formula	system	method	remark	⁷¹Ga quadrupole coupling constant (C_Q) [MHz]
amorphous InGaZnO4 of low density (4.75 g/cm³)	Ga atom (bonded to 4 O; 3.38 Å from the defect) at an O vacancy holding one H (charge +1; as H on metal; the missing O was bonded to 1 In, 1 Ga and 1 Zn; nearest metals In at 2.0 Å, Zn at 2.0 Å, Ga at 3.4 Å, In at 3.6 Å and Zn at 4.1 Å)	HSE06 on r2SCAN geometries	such values missed their lab check; a learned potential made the glass	-27.2